Simulation summary

r²SCAN gives tetragonal Mo4CuAs4 (space group I4/m) a heat of formation of -0.18 eV atom⁻¹. r²SCAN gives hexagonal KYSe2 (space group P6_3/mmc) a heat of formation of -2.05 eV atom⁻¹. r2SCAN+U predicts that LiV2Br6 (space group Fdd2) has a heat of formation of -1.23 eV atom⁻¹. r²SCAN gives Ta5Ni2Ge3 (space group P4/mbm) a heat of formation of -0.26 eV atom⁻¹. r²SCAN predicts that rhombohedral LiCuO2 (space group R-3m) has a heat of formation of -1.26 eV atom⁻¹. r²SCAN predicts that hexagonal LaHgCd (space group P6/mmm) has a heat of formation of -0.50 eV atom⁻¹. r²SCAN predicts that Na3CoH6 (space group Fm-3m) has a heat of formation of -0.29 eV atom⁻¹. r2SCANh gives trigonal BaSrCaP2 (space group P3m1) a heat of formation of -1.32 eV atom⁻¹. r²SCAN gives triclinic Cs2AgSbF11 (space group P1) a heat of formation of -2.25 eV atom⁻¹. r²SCAN predicts that hexagonal Re2C (space group P6_3/mmc) has a heat of formation of -0.09 eV atom⁻¹. r2SCAN+rVV10 predicts that trigonal BiGeTaO6 (space group P312) has a heat of formation of -2.22 eV atom⁻¹. GGA-PBE gives VCoB8 (space group P2/m) a heat of formation of -0.22 eV atom⁻¹. r²SCAN predicts that tetragonal Sr2Bi2Ti2OF2 (space group I4/mmm) has a heat of formation of -2.36 eV atom⁻¹. r²SCAN predicts that tetragonal Mg3UN4 (space group I4/mmm) has a heat of formation of -1.31 eV atom⁻¹. r2SCAN+rVV10 gives rutile-type iridium dioxide a heat of formation of -0.99 eV atom⁻¹. Experiment gives it a formation enthalpy of -240.2 kJ/mol. r²SCAN predicts that Ti4Mn3Cu (space group Im-3m) has a heat of formation of -0.09 eV atom⁻¹. r²SCAN gives orthorhombic RbCuHgF6 (space group Cccm) a heat of formation of -1.96 eV atom⁻¹. r2SCAN+D4 predicts that triclinic AuI2Br (space group P-1) has a heat of formation of -0.10 eV atom⁻¹. HSE gives orthorhombic KLi2Sb (space group Pmmn) a heat of formation of -0.66 eV atom⁻¹. r²SCAN gives hexagonal NaMgN (space group P6_3/mmc) a heat of formation of -0.31 eV atom⁻¹. r²SCAN gives tetragonal cobalt(II) selenide a heat of formation of -0.21 eV atom⁻¹. In the lab, CoSe (P63/mmc) shows a formation enthalpy of -14.6 kcal/mol (298 K). r²SCAN gives monoclinic LiBe2(BO3)F2 (space group P2_1) a heat of formation of -2.99 eV atom⁻¹. r²SCAN predicts that Na2MnSnP (space group P4/nmm) has a heat of formation of -0.48 eV atom⁻¹. r2SCAN+rVV10 predicts that orthorhombic SnAsPS (space group Pmn2_1) has a heat of formation of -0.21 eV atom⁻¹.